Hg5S3Se2 (R3m) by PET-MAD-S 1.6 (machine-learned potential) → heat of formation -0.2 eV atom⁻¹